- WOCl4(ads) → WOCl3(ads) + Cl(ads) on WSi2(112) (tetragonal, Si termination, W precoverage 18.5 nm⁻²), surface cell area 1.24 nm²: rev-vdW-DF2 (remark: this method missed its lab check on clean surfaces' barriers; the layer is metastable; the clean surface was searched harder than the layer; the clean surface's value is doubtful; further bonds break past the saddle) change in transition-state energy from the clean surface, with both energies relative to the gas -5.23 eV
- the reaction Rh(C2H4)2(acac)* → Rh(C2H4)2* + acac* on Rh(111) precovered with 6.4 CH3 per nm², 1.57 nm² cell, acac: acetylacetonate: rev-vdW-DF2 (remark: this method missed its lab check on clean surfaces' barriers; the barrier may be too high, as the path starts above the reactants' lowest state; the saddle is mainly another motion than the bond's breaking; it binds differently on the clean surface) change in transition-state energy from the clean surface, with both energies relative to the gas 2.78 eV
- step N2H4* + F* → NH2NH* + HF* on Mo(321) with a preadsorbed F coverage of 10.8 nm⁻², surface cell area 1.11 nm²: r²SCAN+rVV10//rev-vdW-DF2 (remark: the same calculation in rev-vdW-DF2 missed its lab check on clean surfaces' barriers; it binds differently on the clean surface) change in transition-state energy from the clean surface, with both energies relative to the gas 1.33 eV
- the reaction H2O* → OH* + H* on Ru(0001) precovered with 1.3 dmpd per nm², 1.59 nm² cell, dmpd: 2,4-dimethylpentadienyl: optB88-vdW//rev-vdW-DF2 (remark: the same calculation in rev-vdW-DF2 missed its lab check on clean surfaces' barriers; the clean surface's cell may differ in width) change in transition-state energy from the clean surface, with both energies relative to the gas -0.06 eV
- the reaction Si2Cl6* → SiCl2SiCl3* + Cl* on Si-terminated IrSi(011) (axes b < a < c) precovered with 5.1 F per nm², 1.57 nm² cell: r²SCAN+rVV10//rev-vdW-DF2 (remark: the same calculation in rev-vdW-DF2 missed its lab check on clean surfaces' barriers; the saddle has no imaginary mode on a rigid slab; it binds differently on the clean surface) change in transition-state energy from the clean surface, with both energies relative to the gas 0.72 eV
- reaction Ir(CH2CHCHCH2)(Cp)* → Ir(Cp)* + CH2CHCHCH2* on Ir(111) precovered with 7.4 O per nm², surface cell area 1.61 nm²: r²SCAN+rVV10//rev-vdW-DF2 (remark: the same calculation in rev-vdW-DF2 missed its lab check on clean surfaces' barriers; DFT didn't follow the whole path; the clean surface's value is doubtful; it binds differently on the clean surface) change in transition-state energy from the clean surface, with both energies relative to the gas 0.44 eV
- reaction Ni(dmap)2* → Ni(dmap)* + dmap* on Ni/Si-terminated NiSi(111) precovered with 3.9 CH3 per nm², 1.54 nm² cell, dmap: 1-dimethylamino-2-propoxide: RPBE//rev-vdW-DF2 (remark: the barrier may be far too high, as the path may not begin at the reactant's lowest pose; the saddle has no imaginary mode on a rigid slab; the layer rearranges into a higher form than its reference, and a lower one may exist; the clean surface was searched harder than the layer; DFT didn't follow the whole path) change in transition-state energy from the clean surface, with both energies relative to the gas 4.66 eV
- SiH3CH3* dissociation into SiH2CH3* and H* on Si-terminated Mo3Si(110) with 7.4 preadsorbed Br atoms per nm², surface cell area 1.35 nm²: optB88-vdW//rev-vdW-DF2 (remark: the same calculation in rev-vdW-DF2 missed its lab check on clean surfaces' barriers; the layer rearranges into a higher form than its reference, and a lower one may exist; it binds differently on the clean surface) change in transition-state energy from the clean surface, with both energies relative to the gas 1.74 eV
- SiH4* dissociation into SiH3* and H* on Si-terminated TaSi2(10-12) with 17.7 preadsorbed Ta atoms per nm², surface cell area 1.53 nm²: r²SCAN+rVV10//rev-vdW-DF2 (remark: the same calculation in rev-vdW-DF2 missed its lab check on clean surfaces' barriers; the layer has a lower arrangement that the search missed; the clean surface's value is doubtful) change in transition-state energy from the clean surface, with both energies relative to the gas -2.30 eV
- the reaction Cu(P(CH3)3)(Cp)* → Cu(Cp)* + P(CH3)3* on Al-terminated θ-CuAl2(001) precovered with 3.3 (Cp) per nm², 1.83 nm² cell: r²SCAN+rVV10//rev-vdW-DF2 (remark: the same calculation in rev-vdW-DF2 missed its lab check on clean surfaces' barriers; the barrier may be far too high, as the path may not begin at the reactant's lowest pose; the layer rearranges into a higher form than its reference, and a lower one may exist; the search may have missed a lower arrangement of the layer; it binds differently on the clean surface) change in transition-state energy from the clean surface, with both energies relative to the gas 2.01 eV
- bond scission in SiHCl3* yielding SiHCl2* + Cl* on TiSi2(111) (Strukturbericht C54, Si-terminated, 8.8 preadsorbed Si* per nm²), surface cell area 1.36 nm²: optB88-vdW//rev-vdW-DF2 (remark: the same calculation in rev-vdW-DF2 missed its lab check on clean surfaces' barriers; it binds differently on the clean surface) change in transition-state energy from the clean surface, with both energies relative to the gas 0.21 eV
- reaction Si2Cl6* → 2 SiCl3* on Si-terminated PtSi(011) (axes b < a < c) precovered with 3.8 PF3 per nm², surface cell area 1.58 nm²: r²SCAN+rVV10//rev-vdW-DF2 (remark: the same calculation in rev-vdW-DF2 missed its lab check on clean surfaces' barriers; the layer has a lower arrangement that the search missed; the surface itself rearranges; only an estimate, as no saddle converged; the clean surface's value is doubtful; it binds differently on the clean surface) change in transition-state energy from the clean surface, with both energies relative to the gas 0.55 eV
- MoO2Br2(ads) → MoOBr2(ads) + O(ads) on MoSi2(112) (tetragonal, Si termination, Cl precoverage 8.1 nm⁻²), surface cell area 1.24 nm²: optB88-vdW//rev-vdW-DF2 (remark: the same calculation in rev-vdW-DF2 missed its lab check on clean surfaces' barriers; the layer has a lower arrangement that the search missed; the surface itself rearranges; the layer rearranges into a higher form than its reference, and a lower one may exist; may include a further rebuilding of the surface; it binds differently on the clean surface) change in transition-state energy from the clean surface, with both energies relative to the gas 2.03 eV
- reaction SiH3CH3* → CH3* + SiH3* on Ni-terminated δ-Ni2Si(100) (axes b < a < c) precovered with 7.6 CH3 per nm², surface cell area 1.05 nm²: RPBE//rev-vdW-DF2 (remark: the layer rearranges into a higher form than its reference, and a lower one may exist; the search may have missed a lower arrangement of the layer; only an estimate, as no saddle converged; it binds differently on the clean surface; the clean surface's value is doubtful) change in transition-state energy from the clean surface, with both energies relative to the gas 3.56 eV